Calculated properties

Crystal  Space group  System  Method  Computed bandgap [eV]  experiment
orthorhombic NiSi  #62  +4.5% shear deformation between [010] and [100]  LDA  0.00  unstrained NiSi (Pnma): band gap = 0 eV (metallic, no gap)
Cd3Se2Te  P63mc  -  PBE  0.16  -